Calculated properties

Formula, Symmetry, System, Method, Remark, E_vac − E_CBM [eV]
SnSi2Ge3(11-20) surface, "P3m1, #156", "6.1 Å slab, dangling bonds saturated with H", DFT-PBE, -, 3.22
Bi2Sb2S3Te2Se, Cm, "sheet, 2 layers", HSE06@PBE, doubtful, 4.21
Cd2Zn3S3Se2(11-20) surface, "R3m, #160", 3.9 Å thick layer, DFT-PBEsol, -, 3.43
In2NAs, Pmn21, "(100) surface, 7.8 Å film", DFT-PBE, -, 4.39